DFT results

With r²SCAN+rVV10, we obtain for the (11-20) facet of rhombohedral TiCoAl2 (space group #166) (4.1 Å film) (remark: doubtful: it includes the strain energy of another functional's geometry) a surface energy of 1.8 J/m2.
With PET-OMAD-S (machine-learned potential), we obtain for the (001) surface of La5Pt2 (space group C2/c) (3.6 Å film) (remark: doubtful) a surface energy of 0.9 J/m2.